{"compound": "bare TiN(100)", "system": "reaction [C8H17O3P]H* + RuO4 → [C8H17O3P]RuO3(OH)* at a full inhibitor layer of octylphosphonic acid (bound by OctPO3H2 → PC8H18O3* + ½ H2; 5.0 per nm²), 1.78 nm² cell", "method": "optB88-vdW//r2SCAN+rVV10", "remark": "not checked against measurements; its electronic state is in doubt", "ΔE_rxn (separated reactants → adsorbed products) [eV]": -4.01}
{"compound": "clean Co(0001)", "system": "reaction Mo(cht)(CO)3 → Mo(cht)(CO)2* + CO* (Mo(cht)(CO)3 = tricarbonyl(cycloheptatriene)molybdenum), 0.84 nm² surface unit cell", "method": "rev-vdW-DF2//r2SCAN+rVV10", "remark": "not checked against measurements", "ΔEr for forming the adsorbed products from the non-interacting reactants, with the surface annealed [eV]": -3.26}
{"compound": "amorphous HfO2 with 6.7 × 10¹⁴ F atoms/cm²", "system": "reaction Ru(dmbd)(CO)3 → Ru(dmbd)(CO)2* + CO (Ru(dmbd)(CO)3 = tricarbonyl(2,3-dimethylbutadiene)ruthenium), 1.19 nm² surface unit cell", "method": "r2SCAN+rVV10", "remark": "not checked against measurements; one patch of a glass that a learned potential made; the slab has a lower form", "ΔE_rxn (separated reactants → adsorbed products) [eV]": -0.20, "ΔEr for non-interacting reactants going to non-interacting products [eV]": 0.38, "energy required to desorb the gaseous product [eV]": 0.58}
{"compound": "W(110), with half a layer of O in threefold hollows (2×1)", "system": "reaction MoCl5 → MoCl4* + Cl* at a full inhibitor layer of butanethiol (bound by BuSH → C4H9S* + ½ H2; 5.3 per nm²), less one molecule per cell,, 1.70 nm² cell", "method": "optB88-vdW//r2SCAN+rVV10", "remark": "not checked against measurements; a product has no bond to the surface, and might desorb; the reference layer relaxed to a lower form", "ΔE_rxn (separated reactants → adsorbed products) [eV]": -1.51}
{"compound": "a-SiO2 (4.1 OH/nm²)", "system": "reaction O-H* + NiCp2 → O-Ni(C5H5)* + CpH (NiCp2 = bis(cyclopentadienyl)nickel), 1.45 nm² surface unit cell", "method": "rev-vdW-DF2//r2SCAN+rVV10", "remark": "not checked against measurements; one patch of a glass that a learned potential made; the reference surface relaxed to a lower form; the slab has a lower form", "ΔEr for non-interacting reactants going to non-interacting products [eV]": 0.40, "energy of the separated products relative to the separated reactants, with surface annealing [eV]": 0.20}
{"compound": "amorphous WO3 with 4.1 OH per nm² (a model of tungsten's native oxide), carrying the product of O-H* + RuCpEt(CO)2 → O-Ru(C5H5)(CO)2* + C2H6", "system": "reaction Ru(C5H5)(CO)2* + H2 → RuH(CO)2* + CpH, 1.46 nm² cell", "method": "ωB97M-V//r2SCAN+rVV10", "remark": "not checked against measurements; one patch of a glass that a learned potential made; other bonds change too; the precursor's own reaction is doubtful", "ΔE_rxn (separated reactants → adsorbed products) [eV]": 0.87, "energy required to desorb the gaseous product [eV]": 0.34}
{"compound": "amorphous Al2O3 with 7.2 × 10¹⁴ F atoms/cm²", "system": "reaction Hf(NMe2)4 → Hf(NMe2)3* + NMe2* (Hf(NMe2)4 = tetrakis(dimethylamido)hafnium) at a full inhibitor layer of aniline (bound by aniline → aniline*; 0.9 per nm²), 1.11 nm² surface unit cell", "method": "ωB97M-V//r2SCAN+rVV10", "remark": "not checked against measurements; in the adsorbed product the ligand only bridges to the surface; one patch of a glass that a learned potential made; the slab has a lower form", "ΔE_rxn (separated reactants → adsorbed products) [eV]": -2.13}
{"compound": "(2×2)-O/Ru(0001) with 1/4 ML of O at hcp sites", "system": "reaction Ru(tmm)(CO)3 → Ru(tmm)(CO)2* + CO* (Ru(tmm)(CO)3 = tricarbonyl(trimethylenemethane)ruthenium) at a full inhibitor layer of aniline (bound by aniline → C6H6N* + ½ H2; 4.0 per nm²), less one molecule per cell,, 1.76 nm² surface unit cell", "method": "optB88-vdW//r2SCAN+rVV10", "remark": "not checked against measurements", "ΔE_rxn (separated reactants → adsorbed products) [eV]": -0.86}